Task: estimate the PET-OMat-S (machine-learned potential) result for AlHf<sub>2</sub>VO<sub>8</sub> (I-4) (biaxially strained by +2.4% in the (001) plane).
Answer: volume 10.8 Å³ per atom

Task: estimate the rev-vdW-DF2 result for InScN<sub>2</sub> (P3m1) (under uniaxial strain of +1% in the [1-100] direction) (remark: doubtful).
Answer: hole mass (harmonic mean over directions) 0.537 m_e

Task: estimate the TPSS result for GeSi<sub>11</sub>C<sub>2</sub> (R3m).
Answer: density of states within about 0.4 eV of the Fermi level 0.105 states/eV per atom

Q: What does PBE give for Pb<sub>4</sub>GeSeTe<sub>4</sub> (R3m) ((0001) in-plane biaxial strain of +1.6%, no out-of-plane cell relaxation)?
A: The hole mass (harmonic mean over directions) is 0.095 m_e.

Q: What does LAK give for Y<sub>2</sub>MoN<sub>2</sub>O<sub>2</sub> (P-6m2) (at 2.5 GPa)?
A: The density of states within about 0.2 eV of the Fermi level is 0.129 states/eV per atom, the spin polarisation near the Fermi level is -5.40 % and the largest spin moment on one atom is 1.256 μB.

Q: What does PBE give for tetragonal BaTiO<sub>3</sub> (at 5 GPa)?
A: The calculated band gap is 1.80 eV.
In experiments on BaTiO3 (P4mm) at ambient pressure, the band gap is 3.3 eV.

Q: What does PBE give for a 2D sheet of H<sub>3</sub>OF?
A: The mean in-plane Young's modulus of the sheet is 4.48 N/m.

Q: What does PBEsol give for Co<sub>3</sub>Pd (C2/m) (biaxially strained by +0.75% in the (001) plane)?
A: The volume is 11.7 Å³ per atom.

Q: What does HSE06@PBE give for LuTaO<sub>4</sub> (P-4m2) (at 15 GPa)?
A: The calculated band gap is 4.46 eV.

Task: estimate the TASK result for La<sub>2</sub>TaNbO<sub>8</sub> (C2) (biaxially strained by -2.25% in the (100) plane).
Answer: calculated smallest direct gap 4.886 eV

Q: What does PBEsol give for In<sub>3</sub>AlAsSb<sub>3</sub> (R3m)?
A: The lattice constant a is 4.033 Å, the lattice constant c is 42.75 Å, the density is 6.713 g/cm³ and the mean distance to the nearest neighbour is 2.878 Å.

Q: What does PBEsol give for Sb2GeO5 (Cmc21) (+1.5% shear strain between [100] and [001])?
A: The mean distance to the nearest neighbour is 1.891 Å, the shortest distance from O to its first shell of neighbours is 1.763 Å and the longest distance from O to its first shell of neighbours is 2.348 Å.